Calculated properties

cubic VPt₂Al in Fm3̄m, no. 225, cell parameters taken from VNi₂Al by GGA-PBEsol -> density of states within about 0.2 eV of the Fermi level 1.102 states/eV per atom, mean Fermi velocity 3.266 10⁵ m/s, spin polarisation near the Fermi level 15.81 %
tetragonal Mg₄CuGa in I422, no. 97 by HSE -> density of states within about 0.2 eV of the Fermi level 0.341 states/eV per atom
PdSnIn2 in Cmmm by HSE -> density of states within about 0.2 eV of the Fermi level 0.385 states/eV per atom, mean Fermi velocity 9.028 10⁵ m/s
cubic TiRh₇ in Fm3̄m, no. 225 by MS-B86bl -> density of states within about 0.2 eV of the Fermi level 0.817 states/eV per atom
Nb2V3Fe in R-3m by HSE (remark: doubtful: the k-mesh, or the interpolation on it, may be too coarse) -> density of states within about 0.2 eV of the Fermi level 0.461 states/eV per atom
A15 V3Ir in Pm-3n, +2.25% shear strain between [001] and [110] by rev-vdW-DF2 -> density of states within about 0.2 eV of the Fermi level 0.671 states/eV per atom, energy relative to the unstrained cell 2.173 meV/atom, shear stress 2.318 GPa
orthorhombic Ta₂WCO₂ in Amm2, no. 38, cell parameters taken from Ta₂WCN₂ by HSE -> density of states within about 0.2 eV of the Fermi level 0.397 states/eV per atom
AgSb2 in P-3m1 by MS2 -> density of states within about 0.2 eV of the Fermi level 0.462 states/eV per atom
MgScPtAu in F-43m by DFT-LDA -> density of states within about 0.2 eV of the Fermi level 0.472 states/eV per atom, mean Fermi velocity 8.311 10⁵ m/s, shear modulus (Hill average) 40.96 GPa, Young's modulus (Hill average) 111.6 GPa, elastic constant C11 164.6 GPa, elastic constant C12 121.0 GPa
tetragonal SrMg₆Al₂ in P4/mmm, no. 123 by AM05 -> density of states within about 0.2 eV of the Fermi level 0.391 states/eV per atom
monoclinic Ca₂Tl₃Al in Cm, no. 8 by HSE -> density of states within about 0.2 eV of the Fermi level 0.376 states/eV per atom
hexagonal ScIr₃B₂ in P6/mmm, no. 191 by OFR2 -> density of states within about 0.2 eV of the Fermi level 0.326 states/eV per atom
WV2 in Fd-3m by LAK -> density of states within about 0.2 eV of the Fermi level 0.473 states/eV per atom
Fe3Co4Ge in P4/mmm, at 4 GPa by HLE17 -> density of states within about 0.2 eV of the Fermi level 0.508 states/eV per atom, spin polarisation near the Fermi level -47.43 %, largest spin moment on one atom 2.985 μB
tetragonal WMnAl in I4mm, no. 107 by r²SCAN -> density of states within about 0.2 eV of the Fermi level 0.424 states/eV per atom, mean Fermi velocity 3.534 10⁵ m/s
NbW4Mo in P3m1 by r2SCAN+rVV10 (remark: doubtful) -> density of states within about 0.2 eV of the Fermi level 0.345 states/eV per atom